First-principles data

The vacancy–zirconium complex (v_Hf–Zr_Hf) in ferroelectric orthorhombic hafnium oxide was studied in HSE (remark: Zr_Hf–v_Hf(-4) may not be converged; Zr_Hf–v_Hf can rearrange into a lower defect; v_Hf(-4) may not be converged; v_Hf can rearrange into a lower defect), where its E_b (Fermi level in the middle of the gap, positive means attraction) equals 0.06 eV and its E_b (Fermi level at the conduction band minimum, positive means attraction) equals -0.35 eV.
The vacancy–vacancy complex (v_Ca–v_Ca) in cubic calcium fluoride was studied in HSE (remark: the host may rearrange around v_Ca–v_Ca(0); the host may rearrange around v_Ca(0)), where its E_b (neutral pair from neutral constituents, positive means attraction) equals 1.31 eV.
Within HSE, the vacancy–aluminum complex (v_O–Al_La) in A-lanthanum oxide (remark: a level of v_O(-1) may be missing) is found to have an E_b (Al_La′ + v_O′ ⇌ (Al_La-v_O)′′, positive means attraction) of 0.28 eV.
The sulfur–carbon complex (S_N–C_N) in wurtzite aluminum nitride in No. 186 was studied in HSE, where its E_b (C_N^• + S_N^• ⇌ (C_N-S_N)^••, positive means attraction) equals -0.06 eV, its E_b (C_N^× + S_N^• ⇌ (C_N-S_N)^•, positive means attraction) equals 0.25 eV and its E_b (C_N′ + S_N^• ⇌ (C_N-S_N)^×, positive means attraction) equals 0.58 eV.
The oxygen–hafnium complex (O_i–Hf_Si) in β-silicon nitride was studied in HSE (remark: some electrons of Hf_Si(-2) may be the host's own; the host may rearrange around O_i(-2)), where its E_b (Fermi level at the conduction band minimum, positive means attraction) equals -0.48 eV.
Within HSE, the hafnium–arsenic complex (Hf_Si–As_Si) in low quartz (silica) (remark: As_Si–Hf_Si(-1) has rearranged away from the named sites; the host may rearrange around As_Si–Hf_Si(-1)) is found to have an E_b (As_Si′ + Hf_Si^× ⇌ (As_Si-Hf_Si)′, positive means attraction) of 1.16 eV.
The lithium–lithium complex (Li_Mg–Li_Mg) in magnesium oxide in No. 225 was studied in r²SCAN, where its E_b (Li_Mg′ + Li_Mg′ ⇌ (Li_Mg-Li_Mg)′′, positive means attraction) equals -0.49 eV.
The indium–chlorine complex (In_Zn–Cl_O) in B4 zinc oxide was studied in r²SCAN, where its E_b (Cl_O^• + In_Zn^• ⇌ (Cl_O-In_Zn)^••, positive means attraction) equals -0.74 eV.
Ga on Cd's site next to Ga on Cd's site in zinc-blende CdTe in F-43m was studied in r²SCAN, where its E_b (Ga_Cd^• + Ga_Cd^• ⇌ (Ga_Cd-Ga_Cd)^••, positive means attraction) equals -0.33 eV.
The magnesium–calcium complex (Mg_Al–Ca_Al) in corundum (alumina) was studied in PBE0 (remark: the host may rearrange around Ca_Al–Mg_Al(+2)), where its E_b (Ca_Al^• + Mg_Al^• ⇌ (Ca_Al-Mg_Al)^••, positive means attraction) equals 0.86 eV.
The vacancy–titanium complex (v_Ga–Ti_Ga) in monoclinic gallium oxide was studied in r²SCAN (remark: v_Ga can rearrange into a lower defect), where its E_b (Ti_Ga^• + v_Ga^× ⇌ (Ti_Ga-v_Ga)^•, positive means attraction) equals 0.30 eV, its E_b (Ti_Ga^• + v_Ga′ ⇌ (Ti_Ga-v_Ga)^×, positive means attraction) equals 0.83 eV and its E_b (Ti_Ga^• + v_Ga′′′ ⇌ (Ti_Ga-v_Ga)′′, positive means attraction) equals 1.64 eV.
A pair made of vanadium substituting for silicon and sulfur substituting for carbon in 4H-silicon carbide was studied in HSE, where its E_b (Fermi level at the valence band maximum, positive means attraction) equals 0.02 eV, its E_b (Fermi level in the middle of the gap, positive means attraction) equals 1.51 eV, its E_b (Fermi level at the conduction band minimum, positive means attraction) equals 1.31 eV and its E_b (neutral pair from neutral constituents, positive means attraction) equals 2.48 eV.
Within HSE, the vacancy–gallium complex (v_Ge–Ga_Ge) in germanium-I is found to have an E_b (Ga_Ge′ + v_Ge^× + h⁺ ⇌ (Ga_Ge-v_Ge)^×, positive means attraction) of 0.71 eV, an E_b (Ga_Ge′ + v_Ge^× ⇌ (Ga_Ge-v_Ge)′, positive means attraction) of 0.57 eV, an E_b (Ga_Ge′ + v_Ge′ ⇌ (Ga_Ge-v_Ge)′′, positive means attraction) of 0.37 eV and an E_b (Ga_Ge′ + v_Ge′′ ⇌ (Ga_Ge-v_Ge)′′′, positive means attraction) of 0.12 eV.
Within r²SCAN, the nitrogen–germanium complex (N_i–Ge_Ga) in wurtzite gallium nitride is found to have an E_b (Ge_Ga^• + N_i^• ⇌ (Ge_Ga-N_i)^••, positive means attraction) of -0.65 eV, an E_b (Ge_Ga^• + N_i^× ⇌ (Ge_Ga-N_i)^•, positive means attraction) of 0.18 eV and an E_b (Ge_Ga^• + N_i′ ⇌ (Ge_Ga-N_i)^×, positive means attraction) of 0.94 eV.
Within PBE0, the zirconium–calcium complex (Zr_Y–Ca_Y) in cubic yttrium oxide in No. 206 is found to have an E_b (Ca_Y^× + Zr_Y^• ⇌ (Ca_Y-Zr_Y)^•, positive means attraction) of 0.17 eV, an E_b (Ca_Y′ + Zr_Y^• ⇌ (Ca_Y-Zr_Y)^×, positive means attraction) of 0.37 eV, an E_b (Ca_Y′ + Zr_Y^× ⇌ (Ca_Y-Zr_Y)′, positive means attraction) of 0.07 eV and an E_b (Ca_Y′ + Zr_Y′ ⇌ (Ca_Y-Zr_Y)′′, positive means attraction) of -0.18 eV.
Within r²SCAN, the titanium–lanthanum complex (Ti_Hf–La_Zr) in HZO in No. 7 (modeled as an ordered alloy) (remark: the host may rearrange around La_Zr–Ti_Hf(+1)) is found to have an E_b (La_Zr^× + Ti_Hf^• ⇌ (La_Zr-Ti_Hf)^•, positive means attraction) of 0.39 eV.
The hafnium–carbon complex (Hf_Zr–C_O) in monoclinic zirconia was studied in r²SCAN, where its E_b (C_O^••• + Hf_Zr^× ⇌ (C_O-Hf_Zr)^•••, positive means attraction) equals -0.01 eV, its E_b (C_O^• + Hf_Zr^× ⇌ (C_O-Hf_Zr)^•, positive means attraction) equals -0.05 eV and its E_b (C_O′′ + Hf_Zr^× ⇌ (C_O-Hf_Zr)′′, positive means attraction) equals -0.04 eV.
Within HSE, the vacancy–hafnium complex (v_In–Hf_In) in bixbyite indium oxide in No. 206 (remark: Hf_In–v_In(+2) can rearrange into a lower defect; the host may rearrange around Hf_In–v_In(+2); v_In(+2) can rearrange into a lower defect; the host may rearrange around v_In(+2)) is found to have an E_b (Fermi level at the host's own trapped hole's level, positive means attraction) of -0.25 eV.
The zirconium–silicon complex (Zr_Sc–Si_Sc) in cubic scandium oxide in No. 206 was studied in PBE0, where its E_b (Si_Sc^• + Zr_Sc^• ⇌ (Si_Sc-Zr_Sc)^••, positive means attraction) equals -0.20 eV, its E_b (Si_Sc^• + Zr_Sc^× ⇌ (Si_Sc-Zr_Sc)^•, positive means attraction) equals 0.28 eV, its E_b (Si_Sc′ + Zr_Sc^• ⇌ (Si_Sc-Zr_Sc)^×, positive means attraction) equals 0.44 eV, its E_b (Si_Sc′ + Zr_Sc^× ⇌ (Si_Sc-Zr_Sc)′, positive means attraction) equals 0.34 eV and its E_b (Si_Sc′ + Zr_Sc′ ⇌ (Si_Sc-Zr_Sc)′′, positive means attraction) equals 0.10 eV.
Within PBE0, the fluorine–lithium complex (F_i–Li_Zn) in IGZO in No. 10 (modeled as an ordered alloy) (remark: Li_Zn–F_i can rearrange into a lower defect; F_i can rearrange into a lower defect) is found to have an E_b (Li_Zn′ + F_i^× ⇌ (Li_Zn-F_i)′, positive means attraction) of 0.29 eV and an E_b (Li_Zn′ + F_i′ ⇌ (Li_Zn-F_i)′′, positive means attraction) of -0.29 eV.
Within HSE, S on C's site next to S on C's site in C in Fd-3m (remark: S_C–S_C(+3) may not be converged) is found to have an E_b (Fermi level at the valence band maximum, positive means attraction) of -4.53 eV.
Within HSE, Si on Ge's site next to Si on Ge's site in α-quartz GeO2 in P3121 is found to have an E_b (Si_Ge^× + Si_Ge^× ⇌ (Si_Ge-Si_Ge)^×, positive means attraction) of 0.00 eV.
Within HSE, the nitrogen–fluorine complex (N_O–F_O) in zircon-type ZrSiO4 (remark: the host may rearrange around F_O–N_O(-2); the host may rearrange around F_O(-1)) is found to have an E_b (F_O′ + N_O′ ⇌ (F_O-N_O)′′, positive means attraction) of -0.19 eV.
The beryllium–boron complex (Be_B–B_N) in h-boron nitride in No. 194 was studied in PBE0, where its E_b (B_N^× + Be_B^× ⇌ (B_N-Be_B)^×, positive means attraction) equals 2.23 eV, its E_b (B_N^× + Be_B′ ⇌ (B_N-Be_B)′, positive means attraction) equals -0.04 eV and its E_b (B_N′ + Be_B′ ⇌ (B_N-Be_B)′′, positive means attraction) equals -1.03 eV.